Computed values

The band of the Si-Si stretch of SiH3 bonded to Si (mixed with the Si-Si stretch of SiH2 bonded to two Si; motion of the slab's own bonds; one mode per cell) at the reacting site after the step Si2H6(g) → Si2H5* + H* (at two neighbouring top atoms (bare Si and bare Si)) on Si(111) with adsorbed H covering the rest of the surface (A_cell = 1.2 nm²) was studied in DFT-PBEsol (remark: the product may have lower forms), where its d_avg of the bonds involved in the stretching mode equals 2.340 Å.
Within binary-encounter-Bethe (BEB) theory on G0W0 levels//ωB97X-D3(BJ), gaseous ZrCl4(PH3) (name: tetrachloro(phosphine)zirconium) (remark: not checked against measurements) is found to have a total electron impact ionisation cross-section at 100 eV of 21.7 Å², a total electron impact ionisation cross-section at 200 eV of 16.6 Å², a total electron impact ionisation cross-section at 500 eV of 9.45 Å² and a total electron impact ionisation cross-section at 1000 eV of 5.65 Å².
N incorporated on the O sublattice adjacent to Si incorporated on the Ga sublattice in GaInO4Zn [P2/m, no. 10] (ordered cation arrangement, O site bonded to 2 Ga and 2 Zn at 2.03 Å on average, net magnetization 1 μB (q = +3), 0 μB (q = +2)) was studied in r2SCAN + one-dimensional multiphonon theory with HSE06 coupling (remark: the pair isn't bound at some charges; one charge would lose its carrier to a band; from an extrapolated curve; such values missed their lab check badly, and real capture can be far faster), where its direct multiphonon electron capture cross-section at 300 K, charge state +3 equals 1.5e-14 cm².
The band of the O-H stretch of OH bonded to Si (the higher in wavenumber of 2 such; one mode per cell) at the reacting site after the step O-SiMe3* + Al2Me6 → O-Al2Me5* + SiMe4 (earlier: SiMe3(NMe2) binds at O-H and loses NMe2 as HNMe2) on α-cristobalite SiO2(101) with a single-silanol density of 4.9 nm⁻² (A_cell = 1.6 nm²) was studied in rev-vdW-DF2 (remark: such values missed their lab check in r2SCAN+rVV10; the product may have lower forms), where its ν̃_harm equals 3713 cm^-1.
The etch step (*Ge)2(*GeF)GeF + F2(g) → (*Ge)(*GeF)GeF2 + *GeF (F2 breaking the Ge-Ge back bond) on Ge(100)-(2×1), with one F on each dimer atom (1.28 nm² cell) was studied in r2SCAN+rVV10 (remark: its k-points omit Γ, so the gap may be too wide), where its computed E_gap (thin slab, incl. surface states, before reaction) equals 1.36 eV and its computed band gap Eg of the thin slab after reaction (surface states included, any gas-phase product removed) equals 1.40 eV.
Within DFT-HSE06, Ti on In's site next to Zn on In's site in bixbyite In2O3 [Ia-3] (charge +1, spin 1/2, on the In site with 6 O at a mean 2.19 Å and the In site with 6 O at a mean 2.19 Å, about C1 symmetry, nucleus: In with 6 O at 2.12 to 2.26 Å, 2.26 Å from the atom with the most spin) (remark: a lower, rearranged state exists; the isotropic part lacks core polarization) is found to have an indium-115 isotropic HFC constant of -57.1 MHz and a ¹¹⁵In dipolar hyperfine coupling T (A∥ = A_iso + 2T) of -2.24 MHz.
Within r2SCAN molecular dynamics, one impact of a neutral 25 eV Ar atom on GaN(0001) at an Cl coverage of 3/4 relative to the outermost Ga atoms (at normal incidence, aiming point 0.1 Å from the highest-lying atom (Cl), impact line 0.13 Å from Cl 2.1 Å higher than the top and 0.40 Å from Ga at the top, slab temperature 0 K, depths taken below the host's highest atom, negative above it) (remark: one trajectory, not a mean) is found to have a depth of the incident particle at 1.2 fs of -5.77 Å, a depth of the incident particle at 7.1 fs of -5.12 Å, a depth of the incident particle at 13 fs of -4.47 Å, a depth of the incident particle at 19.4 fs of -3.83 Å, a depth of the incident particle at 24.2 fs of -3.47 Å and a depth of the incident particle at 38.4 fs of -3.29 Å.
Within DFT (LDA), Hf0.25Zr0.75O2 (polar orthorhombic Pca2₁) doped with Sc on 12.5% of the cation sublattice and charge-balanced by vacancies on 3.12% of O sites (fully relaxed, single Zr21Hf7Sc4O62 SQS) (remark: the polar phase is strongly distorted) is found to have an εr^S (static, mean) of 31.7, a κ along the long axis a (static, fixed strain) of 22.0, an ε22^S (static) of 28.7 and a κ along the polar axis c (static, fixed strain) of 44.4.
Within ωB97M-V/SMD//B3LYP-D4, the transition state in the aqueous cleavage of the W-N bond of WO2(OH)-NHWO2OH (a cluster model of the oxidised surface of a nitride of W) by acid hydrolysis with H3O⁺ (3 further explicit waters, etchant at 1 mol/L, hydrolysis; at this point: W-N breaks) is found to have a Wiberg bond index of the W–N bond to the leaving group of 0.07, a charge of the central W in Knizia's intrinsic atomic orbital scheme of 2.08 e and an IAO charge on the leaving N of -0.91 e.
Within TASK on r2SCAN geometries, InGaZnO4 (R3m) with V on 11.1% of the Ga sites (1.4×10²¹ cm⁻³) (crystal with Ga and Zn in separate layers, periodic array of neutral dopants, at the undoped r2SCAN lattice, site symmetry m, no spin-orbit coupling) (remark: not checked against measurements; another form is close in energy, and other methods may prefer it) is found to have a computed centroid of the majority-spin V d-derived in-gap level, measured from the valence band maximum of 2.15 eV, a computed bottom of the V d level in the majority-spin channel within the bandgap, relative to the valence band maximum of 2.13 eV, a computed top of the majority-spin V d level in the gap above the valence band edge of 2.16 eV, a filling fraction of the majority-spin V d state in the bandgap of 100 % and a percentage of the majority-spin V d level in the gap residing on V of 83 %.
Within DFT-r2SCAN, Gd incorporated on the Ti sublattice in O6Pb2TiZr [R3m, no. 160] (remark: this charge state isn't settled) is found to have a shortest Gd–O separation, defect charge 0 of 2.19 Å, a Gd dopant offset from the lattice site at q = 0 of 0.02 Å, a shortest Gd–O separation, defect charge -1 of 2.16 Å and a Gd dopant offset from the lattice site at q = -1 of 0.01 Å.
Within ωB97M-V/SMD//B3LYP-D4, the Ge-Si oxidation reaction of Ge(OH)F2-SiH3 (a molecular model of SiGe) with aqueous peroxyacetic acid (microsolvated by 3 additional H2O, c(etchant) = 1 mol/L, oxidation in multiple steps) (remark: this method missed its lab check; B3LYP-D4 and ωB97M-V disagree, so the saddle may be misplaced; ωB97M-V's barriers for Ge and SiGe are far above those from measured etch rates) is found to have a largest free energy barrier at 25 °C measured from the reactants or any preceding on- or off-pathway minimum of 68.0 kJ mol⁻¹ and a log₁₀(k_TST/s⁻¹) per bond (25 °C, [etchant] = 1 M) of 0.9.
Within r2SCAN+rVV10, initially bare monoclinic WO3(001), after replacing 0.9 O per nm² by 2 F each (1.08 nm² cell) is found to have a Bader charge averaged over added fluorine atoms that each bind 2 W and sit over 0.6 Å below one or more of those of -0.72 e and an average bond distance r(F–W) for added F located more than 0.6 Å below the topmost of its 2 bonded W of 2.142 Å.
An unsupported (10-10) film with a thickness of 1.8 nm, made of Al3Ni2 [P-3m1, no. 164] (thickness 16 atomic layers, two Al-terminated surfaces, T = 300 K, I ∥ [1-210]) was studied in DFT-r2SCAN (remark: not checked against measurements), where its G_ball/W equals 11.6 G₀/nm, its ballistic electrical conductance divided by cross-section area equals 0.497 ×10¹⁵ S/m², its area-normalized ballistic conductance relative to bulk equals 0.875 and its conductivity normalised by its bulk value at the same constant τ equals 0.727.
Na incorporated on the Ca sublattice adjacent to O incorporated on the F sublattice in CaF2 [Fm-3m, no. 225] (charge +2, atom: Na with 5 F at 2.12 to 2.56 Å and 1 O at 2.27 Å, part of the defect) was studied in r2SCAN ΔSCF (remark: such values missed their lab check, which had only other elements; HSE06 may give another structure), where its Na 1s binding energy minus that of sodium substituting for calcium in charge state -1 equals 1.56 eV, its Na 1s BE shift due to initial-state effects, relative to the Na-on-Ca defect at q = -1 equals 1.78 eV and its core-hole screening contribution to the Na 1s binding-energy shift with respect to substitutional Na_Ca with charge -1 equals -0.22 eV.
gaseous InMe(OH) (name: hydroxo(methyl)indium) was studied in G0W0@ωB97X-D3(BJ)//ωB97X-D3(BJ) (remark: not checked against measurements), where its IE of occupied level 1, numbered from the top with degenerate levels merged equals 7.7 eV, its IE of occupied level 2, numbered from the top with degenerate levels merged equals 10.0 eV, its IE of occupied level 3, numbered from the top with degenerate levels merged equals 10.6 eV, its IE of occupied level 4, numbered from the top with degenerate levels merged equals 10.8 eV, its IE of occupied level 5, numbered from the top with degenerate levels merged equals 11.8 eV and its IE of occupied level 6, numbered from the top with degenerate levels merged equals 12.6 eV.